hexagonal La2O3, oxygen self-interstitial complexed with a germanium substitutional on lanthanum, charge +2, spin 1/2, about C1 symmetry, nucleus: La with 8 O at 2.31 to 3.20 Å, 2.58 Å from the atom with the most spin | hybrid DFT (HSE06) (remark: the isotropic part lacks core polarization) | principal ¹³⁹La hyperfine value (smallest in size) -4.93 MHz | principal ¹³⁹La hyperfine value (middle in size) -10.1 MHz | principal ¹³⁹La hyperfine value (largest in size) -10.6 MHz